Calculated properties

PBEsol on rescaled r2SCAN geometries run on cubic ScAl in Pm-3m, cubic, freestanding 0.24 nm (110) film, conduction along [1-10] at 300 K, thickness of 1 atomic plane (remark: not checked against measurements; the relaxation wasn't fully converged) finished: conductance per unit width in the ballistic limit = 1.95 G₀/nm, specific ballistic conductance G_b/A = 0.637 ×10¹⁵ S/m², conductance per unit cross section relative to bulk in the ballistic limit = 1.67, bulk-normalized conductivity (CRTA, same τ as bulk) = 0.836, majority-spin ballistic conductance fraction G_maj/(G_maj + G_min) = 59 %
HSE06 hybrid DFT run on baddeleyite-type hafnium oxide, Al–Nb complex (Al_Hf–Nb_Hf), charge +1, spin 1/2, about C1 symmetry, nucleus: O with 3 Hf at 2.03 to 2.16 Å, 2.94 Å from the atom with the most spin (remark: a lower, rearranged state exists) finished: local p-channel spin population (PAW-sphere projection) = 0.019 electrons